With hybrid DFT (HSE06), we obtain for TiNiCu₄Al₂ (Pmmm) ((010) biaxial strain, ε = -2%) a cell volume per atom of 13 Å³ per atom.